Simulation summary

compound; system; functional; remark; solute segregation energy at the as-cleaved fracture surface, no redistribution to more stable sites, relative to a substitutional site in bulk Mo (negative means attraction to the surface) [eV]
Al at the Σ13 (510)[001] symmetric tilt grain boundary in bcc Mo; solute concentration at the boundary of 1 atom/0.76 nm²; DFT-r2SCAN; not checked against measurements; -1.22